When the reaction Ru(tmm)(CO)3 → Ru(tmm)(CO)2* + CO (Ru(tmm)(CO)3 = tricarbonyl(trimethylenemethane)ruthenium) at a full inhibitor layer of acetic acid (bound by AcOH + OH* → C2H3O2* + H2O; 6.7 per nm²) on a-HfO2 slab with 6.7 surface OH per nm² (10 Pa gas pressure, 1.19 nm² cell) is calculated with transition-state theory on rev-vdW-DF2//r2SCAN+rVV10 (remark: not checked against measurements; a structure isn't fully relaxed; a surface atom is drawn up, over an unknown barrier; from a constrained structure, not a true saddle; one patch of a glass that a learned potential made; other bonds change too; with estimated vibrations), the log10(k/s⁻¹) from the adsorbed state at 250 °C is -29.7. We ran r2SCAN+rVV10 on SiHMe3 adsorbed on a free monolayer of WSe2 (coverage 0.66 per nm², intact) (remark: not checked against measurements) and found that its energy of adsorption, negative when adsorption is favorable is -0.33 eV. When a Si dangling bond (Si₂Ge back-bonds) near the interface of SiO2 with Si0.75Ge0.25(110) strained to the Si lattice (depth in Si0.75Ge0.25 = 0.9 Å, relative to interface 2) is calculated with HISS (remark: one site in one model; the same calculation in HSE06 failed its lab check on Si and SiC), the U_eff (q = 0) is 1.19 eV. When PH adsorbed at the Ni-terminated (100) face of δ-Ni2Si, with axes b < a < c is calculated with rev-vdW-DF2 (remark: this method missed its lab check), the E_f (vs. PH3(g), H2(g)) is -1.26 eV. We ran ωB97M-V//ωB97X-D3(BJ) on the gas-phase dissociative electron attachment e⁻ + GeHEt3 → GeHEt2 + C2H5⁻ (remark: not checked against measurements) and found that its thermochemical threshold at 0 K is 3.47 eV. When interstitial Cr in alpha-Al2O3 in R-3c is calculated with r2SCAN (remark: the guest may have taken a host atom's site), the chromium Bader net charge at a total defect charge of +4 is 2.09 e and the chromium Bader net charge at a total defect charge of +3 is 1.86 e. When H absorbed interstitially just under the Si-terminated (112) surface of WSi2 (tetragonal) (H areal density 1.2 nm⁻², energetically preferred site in the top 2.15 Å of the solid) is calculated with r2SCAN+rVV10 on rescaled rev-vdW-DF2 geometries (remark: the same calculation in rev-vdW-DF2 missed its lab check on pure metals), the absorption energy of H relative to ½ H2(g) (negative = exothermic) is 0.68 eV and the energy relative to adsorbed H is 1.43 eV. When the gas-phase reaction e + Mn(OH)(CO)3 → CO⁺ + Mn(OH)(CO)2 + 2e is calculated with r2SCAN-D4//ωB97X-D3(BJ) (remark: not checked against measurements; a ground state's spin is unsure), the thermochemical threshold at 0 K is 15.89 eV. We ran optB88-vdW//rev-vdW-DF2 on Al(CH3)2F adsorbed on Mo(321) (remark: the same calculation in rev-vdW-DF2 missed its lab check on binding energies) and found that its harmonic Gibbs free energy of adsorption at 10 Pa and 200 °C is -0.90 eV, its harmonic Gibbs free energy of adsorption at 10 Pa and 300 °C is -0.60 eV and its harmonic Gibbs free energy of adsorption at 10 Pa and 400 °C is -0.31 eV. We ran r2SCAN-D4//ωB97X-D3(BJ) on the gas-phase dissociation GeH(OH)2 → Ge(OH)2 + H (remark: not checked against measurements) and found that its bond dissociation energy at 0 K is 1.20 eV. We ran optB88-vdW//rev-vdW-DF2 on the decomposition of the PO adsorbate to O and P adatoms on silicon-terminated NbSi2(10-12) (remark: not checked against measurements; the surface itself rearranges) and found that its ΔE_rxn (species adsorbed separately) is -1.64 eV. We ran RPBE//r2SCAN+rVV10 on the ligand transfer F* + SiCl4 → Cl* + SiFCl3, which hands Cl to the added Hf atom (originally bonded to 6 F) on HfF4(100) + 1 HfF4 unit (lateral cell area of 1.52 nm²) (remark: r2SCAN+rVV10 missed its lab check on barriers) and found that its intrinsic barrier from the adsorbed state is 0.37 eV, its relative energy of the transition state, with the separated reactants as zero is 1.11 eV, its backward barrier from the adsorbed product state is 0.80 eV and its overall barrier including desorption (largest rise from any state to a later one) is 1.11 eV.